At the rev-vdW-DF2 level, the reaction NH3* → NH2* + H* on Ru(10-15) precovered with 1.8 PhEt per nm² (1.69 nm² cell, PhEt: ethylbenzene) shows a N-H distance in the transition state (breaking bond) of 1.53 Å, a magnitude of the transition state's imaginary frequency (rigid slab) of 1062 cm-1, a net Bader charge on the adsorbate in the transition state of -0.28 e and a zero-point correction to the forward barrier of -0.27 eV.
At the rev-vdW-DF2 level, hydrogen transfer from adsorbed NH2 to the Si-terminated HfSi(210) surface (b < c < a setting) to form adsorbed NH shows a N-H distance in the transition state (breaking bond) of 1.39 Å, a magnitude of the transition state's imaginary frequency (rigid slab) of 1289 cm-1, a net Bader charge on the adsorbate in the transition state of -1.20 e and a zero-point correction to the forward barrier of -0.17 eV.
At the rev-vdW-DF2 level, CH2NH* → CH2N* + H* on Al/Cu-terminated θ-CuAl2(101) shows a N-H distance in the transition state (breaking bond) of 1.55 Å, a magnitude of the transition state's imaginary frequency (rigid slab) of 1103 cm-1, a net Bader charge on the adsorbate in the transition state of -2.14 e and a zero-point correction to the forward barrier of -0.22 eV.
At the rev-vdW-DF2 level, the reaction Mo(N(CH3)2)3(NH3)* → Mo(N(CH3)2)3(NH2)* + H* on Mo/N-terminated β-Mo2N(001) (remark: the barrier may be too low, as DFT didn't follow the whole path) shows a N-H distance in the transition state (breaking bond) of 1.31 Å, a magnitude of the transition state's imaginary frequency (rigid slab) of 1220 cm-1, a net Bader charge on the adsorbate in the transition state of -0.75 e and a zero-point correction to the forward barrier of -0.09 eV.